{"compound": "Cmcm TiSi2(010) on P-421m BaSe3(001), fit 2", "method": "r2SCAN+rVV10", "remark": "this method failed a lab check: work of separation", "ideal work of separation [J/m^2]": 2.02}
{"compound": "bilayer with MoₓW₁₋ₓS₂ (x = 0.5) on top of platinum ditelluride", "method": "r2SCAN+rVV10 with HSE06 band edges", "remark": "this method failed a lab check: barrier for holes", "valence-band edge of PtTe₂ above that of Mo₀.₅W₀.₅S₂ [eV]": 1.42}
{"compound": "bilayer with Bi₂Te₂Se on top of magnesium thioaluminate", "method": "r2SCAN+rVV10", "interface binding energy [meV/Å^2]": 12.5, "interlayer distance [Å]": 3.63, "interface dipole [eV]": 0.0963}
{"compound": "cubic iridium(111)/rhombohedral Ca₂PI(0001), coincidence cell 2", "method": "r2SCAN+rVV10", "minimum atom–atom distance between film and substrate [Å]": 2.59, "interface dipole [eV]": 1.09}